Computed values

We ran r²SCAN on Sc2MnSe2S2(103) surface (space group Imma) and found that its surface energy is 0.70 J/m².